DFT results

Compound & Symmetry & Functional & Remark & ΔH$_{mix}$ relative to Ca$_4$MgS$_5$ (Immm) and Ca$_4$MgTe$_5$ (Immm) [meV atom⁻¹] \\
\hline
Ca$_4$MgTe$_3$S$_2$ & Imm2 & SevenNet-0 (machine-learned potential) & doubtful: the cell and its end members may not have kept one structure & 52.49 \\